Computed values

| formula | space group | case | theory | result |
|---|---|---|---|---|
| C1 Ge6 Si3 | R3m, rhombohedral | - | LAK | mean density of states in a window of roughly ±0.2 eV centred on EF 0.048 states/eV per atom |
| S2 Tl1 Yb1 | P6_3/mmc, hexagonal | in the CsYbS2 lattice | MACE-MPA-0 (machine-learned potential) | G_Hill 7.16 GPa; VRH Young's modulus 18.28 GPa; C11 23.77 GPa; C12 10.15 GPa; C13 7.10 GPa; C33 26.62 GPa |